Simulation summary

Calculations on W_Al in 2H-AlN (charge +1, spin 1, about C3v symmetry, nucleus: Al with 4 N at 1.86 to 1.92 Å, 2.96 Å from the atom with the most spin, mean of 3 alike) with HSE06 (remark: the isotropic part lacks core polarization) yield a smallest-magnitude principal value of the ²⁷Al hyperfine tensor of 16.5 MHz, an intermediate-magnitude principal component of A(²⁷Al) of 17.2 MHz and a largest-magnitude principal component of A(²⁷Al) of 19.4 MHz.

With HSE06, we obtain for the H_i–Zn_Al complex in α-Al2O3 (space group R-3c, No. 167) (charge -1, spin 1/2, about C3 symmetry, nucleus: Al with 6 O at 1.85 to 1.98 Å, 3.68 Å from the atom with the most spin, mean of 3 alike) (remark: this charge is never the stable one; the isotropic part lacks core polarization) a smallest-magnitude principal value of the ²⁷Al hyperfine tensor of 4.65 MHz, an intermediate-magnitude principal component of A(²⁷Al) of 4.84 MHz and a largest-magnitude principal component of A(²⁷Al) of 6.73 MHz.